Simulation summary

Y₅SiSe₄ (100) surface (I4/m), 13.6 Å thick by LDA (remark: doubtful) => mean density of states in a window of roughly ±0.2 eV centred on EF 0.495 states/eV per atom
LaPdAuAg (R3m), (11-20) surface, 6.9 Å film by HSE06 => mean density of states in a window of roughly ±0.2 eV centred on EF 0.406 states/eV per atom
LaRhPdSbAs (100) surface (P4/nmm), 17.9 Å thick by TASK => mean density of states in a window of roughly ±0.2 eV centred on EF 0.460 states/eV per atom
Mg4Pt2GaGe, (11-20) film, about 11 Å thick (on the ordered crystal's own axes), with Ag for the outermost Mg by WC (remark: doubtful) => mean density of states in a window of roughly ±0.2 eV centred on EF 0.464 states/eV per atom